Computed values

Hg3ZnTe4 [Pc, #7] | r2SCAN meta-GGA | energy of formation: -0.28 eV per atom
NbPd [P4/mmm, #123] | DFT (PBEsol) (remark: without LO-TO splitting) | top optical phonon: 206 cm⁻¹
MgZnO2 [P3m1], In substituting for Zn, 1 in 9 | r2SCAN meta-GGA | substitution energy: 1.43 eV
Sr2SnO2S2(010) slab [C2/m, #12], 3.8 Å slab | DFT (PBEsol) | theoretical band gap: 3.03 eV